First-principles data

harmonic transition-state theory on rev-vdW-DF2 run on O loss from MoO2Br2* to give MoOBr2* and O* on the Si-terminated (112) facet of tetragonal-phase MoSi2 already covered by 12.1 O adatoms per nm², periodic surface cell of 1.24 square nanometres (remark: this method missed its lab check on clean surfaces' barriers; the layer has a lower arrangement that the search missed; the surface itself rearranges; may include a further rebuilding of the surface; any barrier to entering the layer is left out; only an estimate, as no saddle converged; may be too fast, as any rise to the separated fragments isn't counted) finished: log10 of the reactive sticking coefficient at 300 °C, neglecting site blocking by the layer = -0.2
B3LYP-D4/C-PCM run on the first intermediate in the aqueous cleavage of the Ge-O bond of GeF3-OSi(OH)3 (a cluster model of a silicate of Ge) by acid hydrolysis with H3O⁺, 3 further explicit waters, etchant at 1 mol/L, associative path; at this point: adduct finished: distance between the central Ge and the leaving O = 1.751 angstrom
HSE06 hybrid DFT run on zinc blende GaP in F-43m, No. 216, gallium monovacancy (V(Ga)), net spin moment: 1 μB for charge -2, 0 μB for charge -3 (remark: from an extrapolated curve; such barriers missed their lab check, and real ones can be far lower) finished: classical activation energy for electron capture at charge -2, from the CC diagram = 0.55 eV, classical activation energy for hole capture at charge -3, from the CC diagram = 1.50 eV
r2SCAN-D4/SMD//B3LYP-D4 run on aqueous-phase cleavage of the SiH2-Si backbond by HF on an edge of the H-capped Si10 cage model of Si(100), 3 additional explicit water molecules, 1 M etchant, associative mechanism (remark: this method missed its lab check; rough, as its top isn't a saddle) finished: Gibbs free energy of activation ΔG‡ at 25 °C for the greatest climb from the reactants or any previously reached minimum = 97.6 kJ mol⁻¹, log10(k_Eyring/s⁻¹) per bond at 25 °C with 1 mol/L etchant = -4.3
LC-ωPBE-D3(BJ)/SMD//B3LYP-D4 run on Si-O bond breaking by acid hydrolysis (H3O⁺, aqueous) in the Si(OH)2F-OSi(OH)3 cluster model of SiO2, 1 explicit waters beyond the reactants, c(etchant) = 1 mol/L, associative (remark: this method missed its lab check; with so few waters the separated reactants lie too high, so the etchant seems too reactive) finished: relative free energy ΔG of the adduct INT3 at 25 °C with the separated reactants as reference = 88.9 kJ mol⁻¹, G_rel of the product complex (25 °C, reference: infinitely separated reactants) = 53.5 kJ mol⁻¹
harmonic transition-state theory on r2SCAN+rVV10//rev-vdW-DF2 run on the reaction SiH4* → SiH3* + H* on Ir(211) precovered with 1.6 acac per nm², 1.82 nm² cell, acac: acetylacetonate (remark: the same calculation in rev-vdW-DF2 missed its lab check on clean surfaces' barriers; a bond is so stretched that an adsorbate may be little more than its pieces; the layer rearranges into a higher form than its reference, and a lower one may exist; an adsorbed state may be short-lived; the layer has a lower arrangement that the search missed; counts from the reactant's rearranged layer; the search may have missed a lower arrangement of the layer; the saddle is mainly another motion than the bond's breaking; further bonds break past the saddle) finished: log10 of the backward rate constant in site⁻¹ s⁻¹ at 300 °C and unit coverages = -17.4
LAK ΔSCF on r2SCAN geometries run on amorphous oxide with a metal composition of In:Ga:Zn = 3:1:2, O atom (of a hydroxyl; neighbours Zn at 1.95 Å (which has 4 O), In at 2.26 Å (5 O), In at 2.47 Å (7 O); H at 0.972 Å; 0.97 Å from the defect) at interstitial H (charge -1; as a hydroxyl; nearest metals Zn at 2.6 Å, In at 2.8 Å, Ga at 2.8 Å, In at 2.8 Å and Zn at 2.9 Å) (remark: a learned potential made the glass; it may ionize in a larger cell; metals trap two of the electrons, and in HSE06 such forms are almost never as stable as charge +1; without the cell's charged background, about 0.2 eV higher per unit of positive charge) finished: ΔE_B(O 1s) with respect to the pristine-film O average = 0.65 eV
r2SCAN meta-GGA run on GaN in P6_3mc, No. 186, vacancy on the Ga sublattice at a threading edge dislocation (Burgers vector a), Burgers vector 1/3⟨11-20⟩, line along [0001], glide plane (1-100), core structure: 8 ring, one defect per 10.4 Å of line (remark: a neighbour fills the vacancy at the core or in the bulk) finished: lowest-energy site to core center distance (q = 0) = 0.4 angstrom
LAK on r2SCAN geometries run on amorphous In-Ga-Zn oxide (In:Ga:Zn = 2:1:3), O atom (bonded to 2 In and 2 Zn at 2.05 to 2.16 Å), defect-free, quenched sample 4 (remark: such values missed their lab check; a learned potential made the glass) finished: ¹⁷O quadrupolar coupling constant C_Q = 1.23 MHz
ωB97X-D3(BJ) run on gaseous Hf(OMe)4(SMe2), name: (dimethyl sulfide)tetramethoxohafnium finished: largest oxygen–hafnium–sulfur bond angle = 177 deg
HISS run on an O vacancy near the interface of Al2O3 on As-terminated In0.5Ga0.5As(001), 5.2 Å into the amorphous Al2O3 from interface 2, the lower As-terminated (001) face of In0.5Ga0.5As against Al2O3, at a site bonded to 3 Al, Fermi level at the VBM of In0.5Ga0.5As, against O2 molecules (remark: one site in one model; not checked against measurements) finished: formation energy, charge state 0 = 6.53 eV
PBEsol on HSE06 geometries run on zinc blende InP, arsenic at the indium position (As(In)), q = +1, S = 1/2, approximately T_d symmetry finished: net unpaired spin on all arsenic atoms combined = 0.08 electrons, net unpaired spin on all indium atoms combined = 0.13 electrons, net unpaired spin on all phosphorus atoms combined = 0.79 electrons